Formula; Symmetry; Case; Theory; Remark; Phonon frequency f_50 at 50% of the accumulated κph [THz]; Phonon MFP at 50% thermal conductivity accumulation [nm]
3C-SiC; F-43m; Co on Si's site, charge +1, no free-carrier scattering, 1e20 defects/cm³, 300 K, relaxation-time approximation; PBEsol (partly with r2SCAN force constants) + T-matrix and Boltzmann transport; "the same calculation in r2SCAN missed its lab check on dopants that give free carriers; the defect's scattering is probably a little low; may not be converged in the phonon mesh; from a small supercell, whose images affect the defect strongly"; 3.2; 980